Task: estimate the HSE result for the (100) surface of Mg3SSe2 (Immm) (5.7 Å film).
Answer: ionization potential (IP) 5.12 eV

Task: estimate the mBEEF result for the (100) face of dibismuth triselenide (Bi₂Se₃) (P2₁/m, monoclinic) (21.7 Å film).
Answer: ionization potential (IP) 5.97 eV

Q: What does HSE give for the (010) surface of NaSO2Br (P21/m) (8.2 Å film)?
A: The ionization potential (IP) is 7.18 eV.

Task: estimate the HLE16 result for the (0001) surface of BiF3 (P-3c1) (10.7 Å film).
Answer: ionization potential (IP) 10.34 eV